Computed values

crystal	symmetry	theory	result
orthorhombic Ba2ZnSe3	Pnma, no. 62	r2SCAN+rVV10	mean Bader basin volume V_Bader of Ba 27.3 Å³; mean Bader basin volume V_Bader of Zn 14.7 Å³; mean Bader basin volume V_Bader of Se 35.9 Å³
tetragonal YFeCuGe2	I-4m2, no. 119	DFT-r2SCAN	mean Bader basin volume V_Bader of Y 15.7 Å³; mean Bader basin volume V_Bader of Fe 13.9 Å³; mean Bader basin volume V_Bader of Cu 14.2 Å³; mean Bader basin volume V_Bader of Ge 20.1 Å³
rhombohedral Mg2Pd3Bi2	R3m, no. 160	DFT-r2SCAN	mean Bader basin volume V_Bader of Mg 6.5 Å³; mean Bader basin volume V_Bader of Pd 23.6 Å³; mean Bader basin volume V_Bader of Bi 28.5 Å³
Pb4Ti2Ta2O13	Imm2	DFT-r2SCAN	mean Bader basin volume V_Bader of Pb 21.1 Å³; mean Bader basin volume V_Bader of Ti 6.9 Å³; mean Bader basin volume V_Bader of Ta 8.9 Å³; mean Bader basin volume V_Bader of O 13.1 Å³
monoclinic Ca2Ag2USe6	C2/m, no. 12	r2SCAN+rVV10	mean Bader basin volume V_Bader of Ag 20.7 Å³; mean Bader basin volume V_Bader of Ca 13.8 Å³; mean Bader basin volume V_Bader of U 18.7 Å³; mean Bader basin volume V_Bader of Se 34.1 Å³
rhombohedral Rb4Pu3HfS8	R-3m, no. 166	r2SCAN+rVV10	mean Bader basin volume V_Bader of Rb 27.3 Å³; mean Bader basin volume V_Bader of Pu 21.2 Å³; mean Bader basin volume V_Bader of Hf 13.1 Å³; mean Bader basin volume V_Bader of S 31.1 Å³
monoclinic CuSnGeTe3	P21/m, no. 11	r2SCAN+rVV10	mean Bader basin volume V_Bader of Cu 14.5 Å³; mean Bader basin volume V_Bader of Sn 25.5 Å³; mean Bader basin volume V_Bader of Ge 19.0 Å³; mean Bader basin volume V_Bader of Te 34.5 Å³
tetragonal Fr2YbI4	I4/mmm, no. 139	r2SCAN+rVV10	mean Bader basin volume V_Bader of Fr 47.5 Å³; mean Bader basin volume V_Bader of Yb 17.4 Å³; mean Bader basin volume V_Bader of I 55.1 Å³
orthorhombic LaPtGe2	Immm, no. 71	DFT-r2SCAN	mean Bader basin volume V_Bader of La 21.3 Å³; mean Bader basin volume V_Bader of Pt 23.2 Å³; mean Bader basin volume V_Bader of Ge 19.5 Å³
orthorhombic La11Rh4Ag9	Cmmm, no. 65	DFT-r2SCAN	mean Bader basin volume V_Bader of La 23.7 Å³; mean Bader basin volume V_Bader of Rh 23.9 Å³; mean Bader basin volume V_Bader of Ag 28.7 Å³
orthorhombic RbGdSiS4	Pnma, no. 62	r2SCAN+rVV10	mean Bader basin volume V_Bader of Rb 28.1 Å³; mean Bader basin volume V_Bader of Gd 16.8 Å³; mean Bader basin volume V_Bader of Si 5.3 Å³; mean Bader basin volume V_Bader of S 31.5 Å³
orthorhombic Ba3SiS5	Pnma, no. 62	r2SCAN+rVV10	mean Bader basin volume V_Bader of Ba 26.3 Å³; mean Bader basin volume V_Bader of Si 5.2 Å³; mean Bader basin volume V_Bader of S 31.5 Å³
monoclinic Ti6C5	C2/m, no. 12	DFT-r2SCAN	mean Bader basin volume V_Bader of Ti 9.4 Å³; mean Bader basin volume V_Bader of C 13.2 Å³
YFeBC	P4/nmm	DFT-r2SCAN	mean Bader basin volume V_Bader of Y 13.1 Å³; mean Bader basin volume V_Bader of Fe 12.7 Å³; mean Bader basin volume V_Bader of B 8.1 Å³; mean Bader basin volume V_Bader of C 16.2 Å³
Ba2FeAs2O6	C2/m	r2SCAN+U	mean Bader basin volume V_Bader of Ba 24.4 Å³; mean Bader basin volume V_Bader of Fe 9.6 Å³; mean Bader basin volume V_Bader of As 20.9 Å³; mean Bader basin volume V_Bader of O 15.2 Å³
Tl2Se	P-3m1	r2SCAN+rVV10	mean Bader basin volume V_Bader of Tl 30.9 Å³; mean Bader basin volume V_Bader of Se 32.7 Å³
tetragonal BaAg2U2S7	I4/mmm, no. 139	r2SCAN+rVV10	mean Bader basin volume V_Bader of Ag 17.2 Å³; mean Bader basin volume V_Bader of Ba 28.2 Å³; mean Bader basin volume V_Bader of U 18.1 Å³; mean Bader basin volume V_Bader of S 26.2 Å³
Al2MoO6	P42/mnm	DFT-r2SCAN	mean Bader basin volume V_Bader of Al 3.2 Å³; mean Bader basin volume V_Bader of Mo 8.2 Å³; mean Bader basin volume V_Bader of O 11.9 Å³
Ti3SnO8	P2	DFT-r2SCAN	mean Bader basin volume V_Bader of Ti 7.0 Å³; mean Bader basin volume V_Bader of Sn 9.7 Å³; mean Bader basin volume V_Bader of O 12.1 Å³
orthorhombic V3NiRh4	Pmma, no. 51	DFT-r2SCAN	mean Bader basin volume V_Bader of V 9.6 Å³; mean Bader basin volume V_Bader of Ni 11.2 Å³; mean Bader basin volume V_Bader of Rh 16.2 Å³
orthorhombic In4Ga5Bi	Pmmn, no. 59	DFT-r2SCAN	mean Bader basin volume V_Bader of In 24.7 Å³; mean Bader basin volume V_Bader of Ga 20.9 Å³; mean Bader basin volume V_Bader of Bi 32.9 Å³
orthorhombic Lu3Cu4Si4	Immm, no. 71	DFT-r2SCAN	mean Bader basin volume V_Bader of Lu 14.0 Å³; mean Bader basin volume V_Bader of Cu 13.9 Å³; mean Bader basin volume V_Bader of Si 19.1 Å³
orthorhombic LaIn2S4	Cmcm, no. 63	DFT-r2SCAN	mean Bader basin volume V_Bader of La 21.3 Å³; mean Bader basin volume V_Bader of In 16.8 Å³; mean Bader basin volume V_Bader of S 27.0 Å³
Rb3NpSe4	P2/c	r2SCAN+rVV10	mean Bader basin volume V_Bader of Rb 29.8 Å³; mean Bader basin volume V_Bader of Np 20.2 Å³; mean Bader basin volume V_Bader of Se 41.3 Å³